DFT results

amorphous SiOCN (hydrogen content 11 at.%, cell composition Si₄₀O₄₀N₁₈C₁₀H₁₄), reaction Si-N + CH3OH → Si-OCH3 + H-N of one molecule with one Si-N bond, attack at Si bearing 2 O and 2 N, one 1.74 Å bond chosen as representative, leaving N attached to 3 Si with its other bonds 107° and 124° from it by rev-vdW-DF2 on r²SCAN+rVV10 geometries (remark: the same calculation in r2SCAN+rVV10 missed its lab check on reaction energies; the glass is a bond-switching model) => energy change on reaction, starting from the free gas and the gas-free glass (negative when favoured) 1.15 eV
4H-carborundum, Sc–Sc complex (Sc_Si–Sc_Si), both on k sites of Si, spin moment 0 μB in charge state 0 and 1 μB in charge state -1, metastable in charge state -1 by HSE06 + one-dimensional multiphonon theory (remark: the spin is unsure; may be a broken-symmetry spin state; from an extrapolated curve; near or past the s-wave limit, so it only shows fast capture; such values missed their lab check badly, and real capture can be far faster) => direct non-radiative multiphonon capture cross-section for holes at 300 K, defect initially in charge state -1 2e-13 cm², direct non-radiative multiphonon capture cross-section for holes at 150 K, defect initially in charge state -1 3.6e-13 cm², direct non-radiative multiphonon capture cross-section for holes at 450 K, defect initially in charge state -1 1.4e-13 cm², direct multiphonon rate coefficient for hole capture at T = 300 K into the defect with initial charge q = -1 1.8e-06 cm³/s, thermal activation energy of σp near 300 K, hole capture by the defect in charge state -1 -0.02 eV